SCAN+rVV10 predicts that Bi3 S3 Se2 (I4/mmm) has a density of states within about 0.4 eV of the Fermi level of 0.477 states/eV per atom. PBEsol gives C1 Sc3 Si1 (Pm-3m) a density of states within about 0.4 eV of the Fermi level of 0.429 states/eV per atom, a shear modulus (Hill average) of 92.93 GPa, a Young's modulus (Hill average) of 219.9 GPa, a highest zone-centre vibration of the computed cell of 593.3 cm⁻¹, a Poisson's ratio (Hill average) of 0.183 and a longitudinal speed of sound in a polycrystal of 8.326 km/s. LDA gives ordered LaW2Si0.5Ge1.5C (I4mm) (+1.6% axial strain along [110] at fixed cross-section) a density of states within about 0.4 eV of the Fermi level of 0.482 states/eV per atom. LDA (VWN) gives Si4 Ta3 Te4 Zr1 (I4mm) a density of states within about 0.4 eV of the Fermi level of 0.396 states/eV per atom. r2SCAN+D3(BJ) gives ordered ZrTaSe0.75S0.25 (I4mm) (at the lattice parameters of Ti4Ta4Se3S) a density of states within about 0.4 eV of the Fermi level of 0.457 states/eV per atom. AM05 predicts that ordered Hf0.75Zr1.25Al (Cm) has a density of states within about 0.4 eV of the Fermi level of 0.746 states/eV per atom. LDA predicts that Al1 Au1 Nb1 (Cmcm) has a density of states within about 0.4 eV of the Fermi level of 0.739 states/eV per atom. HSE06 gives C1 Ge2 Sn5 (Amm2) a density of states within about 0.4 eV of the Fermi level of 0.254 states/eV per atom. vdW-DF3-opt2 gives Ta6Te3S (Amm2) a density of states within about 0.4 eV of the Fermi level of 0.558 states/eV per atom and an energy of mixing from Ta3Te2 and Ta3S2 in the I4/mmm structure of 7.884 meV/atom. HSE06 predicts that CdPbGe2P4 (I-4) has a density of states within about 0.4 eV of the Fermi level of 0.078 states/eV per atom and a highest zone-centre vibration of the computed cell of 377.0 cm⁻¹. r2SCAN+SOC gives Bi2 S3 Sb1 Sc6 (C2/m) a density of states within about 0.4 eV of the Fermi level of 0.488 states/eV per atom and an energy of mixing from Sc2BiS and Sc2SbS in the R-3m structure of 1.099 meV/atom. optPBE-vdW predicts that Ag2 Ga1 Sn1 Sr1 (C2) has a density of states within about 0.4 eV of the Fermi level of 0.434 states/eV per atom. PBEsol predicts that ordered NiAl1.5In0.5 (Pn-3m) (remark: doubtful) has a density of states within about 0.4 eV of the Fermi level of 0.397 states/eV per atom. r2SCAN+rVV10 predicts that Co2 Fe1 Ni1 Zr8 (P422) has a density of states within about 0.4 eV of the Fermi level of 1.054 states/eV per atom. mBEEF predicts that Pt4NiPd3Si4 (I-42m) has a density of states within about 0.4 eV of the Fermi level of 0.177 states/eV per atom. r2SCAN+SOC predicts that Rh1 Ta1 (P4/mmm) has a density of states within about 0.4 eV of the Fermi level of 0.747 states/eV per atom. r2SCAN+SOC gives Hf1 N6 Nb3 Ta2 (P-6m2) a density of states within about 0.4 eV of the Fermi level of 0.211 states/eV per atom. r2SCAN+SOC gives TiAuIn2 (P4/mmm) a density of states within about 0.4 eV of the Fermi level of 0.525 states/eV per atom. MS0 predicts that Mo2 Si8 W1 Zr1 (P4/mmm) has a density of states within about 0.4 eV of the Fermi level of 0.203 states/eV per atom. WC gives Nb1 Sc2 Si2 V1 (P-4m2) a density of states within about 0.4 eV of the Fermi level of 0.838 states/eV per atom and a spin polarisation near the Fermi level of 0.46 %. SOGGA gives Ag2 Au1 Zn1 (C2/m) a density of states within about 0.4 eV of the Fermi level of 0.287 states/eV per atom. rMS-RPBEl gives Bi2 Ca1 Zn2 (C2/m) a density of states within about 0.4 eV of the Fermi level of 0.088 states/eV per atom. HSE06 predicts that Ni3 Rh1 (Pm-3m) has a density of states within about 0.4 eV of the Fermi level of 0.420 states/eV per atom, a spin polarisation near the Fermi level of -55.45 % and a largest spin moment on one atom of 1.117 μB. WC predicts that YCd (R-3m) has a density of states within about 0.4 eV of the Fermi level of 0.952 states/eV per atom. HSE06 gives C1 Hf6 N1 O1 (P312) a density of states within about 0.4 eV of the Fermi level of 0.512 states/eV per atom, a highest zone-centre vibration of the computed cell of 618.5 cm⁻¹ and an energy of mixing from Hf6N2O and Hf6C2O in the P-31m structure of -0.390 meV/atom. rSCAN predicts that L10 IrMn (P4/mmm) (applied [110]–[001] shear of +1.8%) has a density of states within about 0.4 eV of the Fermi level of 1.111 states/eV per atom and a largest spin moment on one atom of 3.405 μB. rVV10 gives Hf1 Se10 W4 (P-3m1) a density of states within about 0.4 eV of the Fermi level of 0.495 states/eV per atom. PBEsol predicts that Fe2Co (C2/m) has a density of states within about 0.4 eV of the Fermi level of 0.697 states/eV per atom, a spin polarisation near the Fermi level of -27.64 % and a largest spin moment on one atom of 2.608 μB. AM05 gives CrRe3Fe2Al2 (Fmmm) a density of states within about 0.4 eV of the Fermi level of 0.985 states/eV per atom. PBEsol+SOC predicts that La1 Na1 O4 V1 (P4/nmm) (under uniaxial strain of -2.25% in the [001] direction) (remark: not the ground state) has a density of states within about 0.4 eV of the Fermi level of 0.434 states/eV per atom, a largest spin moment on one atom of 0.725 μB and a largest orbital moment on one atom, in size of 0.039 μB. PBEsol predicts that Ge2 Ti2 V1 Zr1 (P-4m2) has a density of states within about 0.4 eV of the Fermi level of 0.822 states/eV per atom, a highest zone-centre vibration of the computed cell of 320.5 cm⁻¹ and an energy of mixing from TiVGe and TiZrGe in the P4/nmm structure of 33.77 meV/atom. SCAN gives Al1 Nb1 V1 (Imma) a density of states within about 0.4 eV of the Fermi level of 0.832 states/eV per atom.